First-principles data

HSE06 on r2SCAN geometries gives a Zn atom (bonded to 4 O; 3.09 Å from the defect) at an O vacancy holding one H (charge -1; as H on metal; the missing O was bonded to 2 Ga and 1 Zn; nearest metals Ga at 1.8 Å, Ga at 1.9 Å, Zn at 2.4 Å, Zn at 3.1 Å and Zn at 3.3 Å) in a-InGaZnO4 at a low density of 5.24 g/cm³ (remark: such values missed their lab check; a learned potential made the glass; metals trap two of the electrons, and in HSE06 such forms are almost never as stable as charge +1) a ⁶⁷Zn quadrupolar coupling constant C_Q of 28.4 MHz.